We ran rev-vdW-DF2 on RhCl(PF₃)₂(a) → Rh(PF₃)₂(a) + Cl(a) on the Rh(111) surface with a preadsorbed chlorine density of 6.4 atoms/nm² (simulation cell of 1.57 nm² in the surface plane) (remark: this method missed its lab check on clean surfaces' barriers; any barrier to entering the layer is left out) and found that its apparent activation barrier, referenced to the gas-phase reactant is -1.47 eV. We ran optB88-vdW//rev-vdW-DF2 on the reaction Ru(EtCp)2* → Ru(cyclo[C(CHCH3)CHCHCHCH])(EtCp)* + H* on Ru(0001) precovered with 0.6 (EtCp) per nm² (simulation cell of 1.59 nm² in the surface plane) (remark: the same calculation in rev-vdW-DF2 missed its lab check on clean surfaces' barriers; any barrier to entering the layer is left out) and found that its apparent activation barrier, referenced to the gas-phase reactant is -0.74 eV. We ran r²SCAN+rVV10//rev-vdW-DF2 on the reaction Co(CH2CHCH2)(CO)3* → Co(CO)3* + CH2CHCH2* on Si-terminated CoSi2(111) (remark: the same calculation in rev-vdW-DF2 missed its lab check; DFT didn't follow the whole path) and found that its apparent activation barrier, referenced to the gas-phase reactant is 0.27 eV. We ran rev-vdW-DF2 on the reaction Si2H6* → 2 SiH3* on Si-terminated tetragonal MoSi2(112) precovered with 16.9 Si per nm² (simulation cell of 1.24 nm² in the surface plane) (remark: this method missed its lab check on clean surfaces' barriers; the layer has a lower arrangement that the search missed; the surface itself rearranges; counts from the reactant's rearranged layer) and found that its apparent activation barrier, referenced to the gas-phase reactant is 0.38 eV and its transition-state destabilization relative to the clean surface, both energies referenced to the gas (positive = less stable) is 0.20 eV. We ran RPBE//rev-vdW-DF2 on the bond scission of adsorbed SiI₃CH₃ that gives CH₃* and SiI₃* on Si-terminated WSi₂(112) with the tetragonal crystal structure (remark: only an estimate, as no saddle converged) and found that its apparent activation barrier, referenced to the gas-phase reactant is 1.77 eV. We ran rev-vdW-DF2 on the reaction MoCl5* → MoCl4* + Cl* on Mo(110) precovered with 10.7 O per nm² (1.12 nm² cell) (remark: this method missed its lab check on clean surfaces' barriers; the layer has a lower arrangement that the search missed; the layer rearranges into a higher form than its reference, and a lower one may exist; further bonds break past the saddle) and found that its apparent activation barrier, referenced to the gas-phase reactant is -2.10 eV. When the reaction Al(CH3)2Cl* → Al(CH3)Cl* + CH3* on Al-terminated θ-CuAl2(001) precovered with 6.8 CH3 per nm² (1.46 nm² cell) is calculated with RPBE//rev-vdW-DF2 (remark: the surface itself rearranges; the layer rearranges into a higher form than its reference, and a lower one may exist), the apparent activation barrier, referenced to the gas-phase reactant is 2.71 eV. When the reaction Al(dmap)(CH3)2* → Al(dmap)(CH3)* + CH3* on Al/Ni-terminated NiAl(110) (dmap: 1-dimethylamino-2-propoxide) is calculated with RPBE//rev-vdW-DF2, the apparent activation barrier, referenced to the gas-phase reactant is 0.56 eV. When the reaction N2H4* → 2 NH2* on Ir(111) precovered with 1.9 (MeCp) per nm² (1.61 nm² cell) is calculated with r²SCAN+rVV10//rev-vdW-DF2 (remark: the same calculation in rev-vdW-DF2 missed its lab check on clean surfaces' barriers; any barrier to entering the layer is left out), the apparent activation barrier, referenced to the gas-phase reactant is -1.10 eV. When *AlFI₂ → *AlFI + *I on the Al/Co-terminated CoAl(110) facet is calculated with rev-vdW-DF2 (remark: this method missed its lab check), the apparent activation barrier, referenced to the gas-phase reactant is -3.34 eV. When the reaction AlH2Br* → AlHBr* + H* on Al-terminated γ-TiAl(110) is calculated with optB88-vdW//rev-vdW-DF2 (remark: the same calculation in rev-vdW-DF2 missed its lab check), the apparent activation barrier, referenced to the gas-phase reactant is -1.94 eV.